Computed values

Task: estimate the DFT (r2SCAN) result for 3C-SiC (F-43m) with N on 1.56% of the Si sites (7.6×10²⁰ cm⁻³) (periodic array of neutral dopants, at the undoped r2SCAN lattice, site symmetry 3m, no spin-orbit coupling) (remark: not checked against measurements).
Answer: calculated mean energy of the majority-spin N p level in the gap (above the valence band edge) 1.00 eV, calculated bottom of the majority-spin N p level in the gap (above the valence band edge) 0.81 eV, calculated top of the majority-spin N p level in the gap (above the valence band edge) 1.08 eV, occupancy f of the majority-spin gap level with N p character 100 % and share on N of the majority-spin N p level in the gap 36 %